Simulation summary

Formula	Space group	Case	Theory	Calculated E_gap [eV]	measured
CdSr2AsSb	Cmc2_1	(010)-plane biaxial strain: +0.5%	DD-r2SCANH	1.17	-
high-pressure clinoenstatite (MgSiO3)	C2/c	(001)-plane biaxial strain: -1.5%	HSE06	6.70	unstrained MgSiO3 (enstatite, Pbca): band gap = 8.8 eV (300 K, normal-incidence specular reflectance)